First-principles data

clean C54-TiSi2(001) surface, full inhibitor layer of bis(dimethylamino)dimethylsilane (bound by SiMe2(NMe2)2 → SiC4H12N* + C2H6N*), lateral cell area 1.57 nm², 1.3 molecules per square nanometre
functional: r2SCAN+rVV10
remark: the slab has a lower form
mean length of the Si-Si bonds to the surface: 2.34 Å
average length of the N–Ti bonds anchoring the molecules to the surface: 2.30 Å
mean charge of a molecule's largest adsorbed fragment from Bader analysis: -0.30 e
inhibitor-induced change in the dipole moment of the cell, relative to the uninhibited surface, positive if its positive end points away from the surface: 0.78 e Å